Computed values

With r²SCAN+rVV10, we obtain for trigonal BiCsTe₂ (20-21) in P-3m1, No. 164 a surface energy per unit area of 0.33 J/m².

Calculations on tetragonal Sn₃Ca₂₄XeO₃₂ (100) in P4/mmm, No. 123 with DFT-r2SCAN yield a surface energy per unit area of 0.59 J/m².

Calculations on rhombohedral Mg₈PbSi₇F₄₈ (01-12) in R-3, No. 148 with DFT-r2SCAN (remark: may be polar) yield a surface energy per unit area of 0.72 J/m².

With DFT-r2SCAN, we obtain for hexagonal Mn₅Ge₃ (11-22) in P6₃/mcm, No. 193 a surface energy per unit area of 1.20 J/m².

Calculations on the (101) surface of Cu2Al2SeS3 in C2 with DFT-r2SCAN yield a surface energy per unit area of 0.65 J/m².

With DFT-r2SCAN, we obtain for orthorhombic HfCuKS₃ (010) in Cmcm, No. 63 a surface energy per unit area of 0.33 J/m².

With DFT-r2SCAN, we obtain for orthorhombic Fe₉Mn₃Si₄ (122) in Amm2, No. 38 a surface energy per unit area of 1.89 J/m².

Calculations on tetragonal AlOs₄TaTiSc (113) in P4/mmm, No. 123 with DFT-r2SCAN yield a surface energy per unit area of 3.05 J/m².

With DFT-r2SCAN, we obtain for monoclinic Nb₈Al₇MnO₃₁F (010) in Pm, No. 6 a surface energy per unit area of 1.06 J/m².

With DFT-r2SCAN, we obtain for tetragonal Rh₄Ni₆Ac₅B₁₀C₅ (116) in I-4m2, No. 119 (spin polarisation off) a surface energy per unit area of 1.34 J/m².

With DFT-r2SCAN, we obtain for orthorhombic TiSi₂O₆ (210) in Pbca, No. 61 a surface energy per unit area of 0.65 J/m².

With DFT-r2SCAN, we obtain for the (001) surface of HfWC2 in I41/amd a surface energy per unit area of 1.36 J/m².

With DFT-r2SCAN, we obtain for cubic Co₇Mn (331) in Fm-3m, No. 225 a surface energy per unit area of 2.61 J/m².

Calculations on cubic Cu₃Ti₃O (110) in Fd-3m, No. 227 with DFT-r2SCAN yield a surface energy per unit area of 1.96 J/m².

Calculations on monoclinic Ta₇Hf₉N₂₄ (11-1) in P2, No. 3 with DFT-r2SCAN (remark: may be polar) yield a surface energy per unit area of 1.41 J/m².

Calculations on orthorhombic Nb₂Hg₂O₇ (100) in Ima2, No. 46 with DFT-r2SCAN yield a surface energy per unit area of 0.97 J/m².

With DFT-r2SCAN, we obtain for orthorhombic CoMnNb (100) in Imma, No. 74 a surface energy per unit area of 2.64 J/m².

Calculations on the (110) surface of CuBe2GaTe4 in I-42m with r²SCAN+rVV10 yield a surface energy per unit area of 0.53 J/m².

Calculations on monoclinic NbGaCa₂O₆ (11-2) in P2₁/c, No. 14 with DFT-r2SCAN yield a surface energy per unit area of 1.30 J/m².

With DFT-r2SCAN, we obtain for cubic MgDy (310) in Pm-3m, No. 221 a surface energy per unit area of 1.11 J/m².

With DFT-r2SCAN, we obtain for rhombohedral VZr₂CrN₄ (01-15) in R-3m, No. 166 a surface energy per unit area of 1.82 J/m².

With DFT-r2SCAN, we obtain for hexagonal Cu₃Mg₂Ge (11-23) in P6₃/mmc, No. 194 a surface energy per unit area of 1.30 J/m².

With r²SCAN+rVV10, we obtain for rhombohedral Sc₂CuAsS₂ (01-18) in R3m, No. 160 a surface energy per unit area of 0.78 J/m².

Calculations on orthorhombic Zn₂Ge₃O₈ (010) in Cmc2₁, No. 36 with DFT-r2SCAN yield a surface energy per unit area of 1.25 J/m².